Calculated properties

MgBeMn2Te4 in R3m by r²SCAN (remark: not the ground state) → volume 30.2 Å³/atom
Nb3Au2 in I4/mmm, [001] axis strained uniaxially by +1.5% by WC → density of states within about 0.2 eV of the Fermi level 0.712 states/eV per atom
SrZnTi2N4 in P4mm by GGA-PBEsol (remark: doubtful: the gap is so narrow that the bands may be crossed or inverted) → calculated smallest direct gap 0.353 eV
BaIn4O7 in Pmmn by GGA-PBEsol → mean electron mass 0.24 m_e
PdPtBi2O8 in P2/m by GGA-PBEsol → density 9.143 g/cm³, mean distance to the nearest neighbour 2.027 Å, lattice constant a 4.765 Å, lattice constant b 6.670 Å, lattice constant c 4.843 Å, β of the conventional cell 90.63 °
TaMn2Ga in P4/mmm by PET-OMat-S (machine-learned potential) → energy of formation -0.22 eV/atom
Zr2Ti3Ge4 in P21/c by r²SCAN → shortest distance from Ge to its first shell of neighbours 2.539 Å, longest distance from Ge to its first shell of neighbours 2.968 Å
δ2-molybdenum mononitride, under an applied pressure of 1.5 GPa by SCAN → calculated band gap 0.00 eV; vs observed: MoN (hexagonal, ordered, P63mc) at ambient pressure: band gap 0 eV (a metal, no gap)
BaCuTiH6 in F-43m, uniaxial [111] strain of +1%, laterally clamped by GGA-PBEsol → mean distance to the nearest neighbour 1.945 Å, shortest distance from H to its first shell of neighbours 1.836 Å, longest distance from H to its first shell of neighbours 1.959 Å
HfTi2PdNi3P4 in Pm, on the lattice of HfTi2PdNi3As4 by vdW-DF → density of states within about 0.4 eV of the Fermi level 0.431 states/eV per atom
KFeO6I in P312, under an applied pressure of 5 GPa by HSE06 → calculated band gap 3.11 eV
FePd in Pm-3m by GGA-PBEsol (remark: not the ground state) → energy of formation 0.09 eV/atom
distrontium stannate in P42/ncm, [001] axis strained uniaxially by +0.5% by r²SCAN → onset of strong absorption (10 per μm) 4.759 eV, reflectance at 589 nm 10.24 %, refractive index at 589 nm 1.941, extinction coefficient at 589 nm 0.000, refractive index at 193 nm 2.451, extinction coefficient at 193 nm 0.582
Pt2Zn4GaSi in P-6 by PET-MAD-S 1.6 (machine-learned potential) → transverse speed of sound in a polycrystal 2.166 km/s, elastic Debye temperature 291.4 K
FeCoGa in I4mm by WC → net moment 1.14 μB/atom
SrCaAu2Ga2 in P-3m1, [0001] axis strained uniaxially by -3% by LDA (remark: doubtful: the k-mesh, or the interpolation on it, may be too coarse) → density of states within about 0.2 eV of the Fermi level 0.561 states/eV per atom